Calculated properties

The etch step (*O)2Si(OH)2 + HF(g) → (*O)SiF(OH)2 + *OH (HF breaking the Si-O back bond, with a neighbouring group of the surface as the proton's relay) on amorphous SiO2 surface bearing 4.1 OH per square nanometre (at one SiO₄ unit with initial-state Si–O distances of 1.60, 1.63, 1.64 and 1.64 Å, lateral cell area 1.45 nm²) was studied in r2SCAN+rVV10 (remark: not checked against measurements; one patch of a glass that a learned potential made; one site of one small amorphous model; the surface is metastable, as it has a lower form), where its E_ads of the reactant prior to reaction (more negative = stronger binding) equals -0.78 eV.
Within rev-vdW-DF2//r2SCAN+rVV10, the reaction SbH3(g) → SbH2* + H* (dissociative adsorption; SbH2 goes to the Ge adatom and H to the Ge rest atom) at an adatom and the nearest rest atom (bare Ge and bare Ge) on clean Ge(111)-2×2 adatom surface (surface supercell of 1.66 nm²) (remark: not checked against measurements) is found to have an adsorption energy before reaction, E(adsorbed) − E(separated) of -0.30 eV and a reaction energy from separated reactants to product of -0.98 eV.
The reaction SiH3(g) + H* → SiH4(g) (abstraction by a radical) at a surface Si atom that is rebonded to a step on hydrogen-terminated Si(001)-2×1 surface with SB steps in the rebonded configuration (surface supercell of 4.73 nm²) was studied in HSE06-D3(BJ)//r2SCAN+rVV10 with a ωB97M-V cluster correction (remark: not checked against measurements; the surface has already gained unpaired spins), where its adsorption energy before reaction, E(adsorbed) − E(separated) equals -0.68 eV.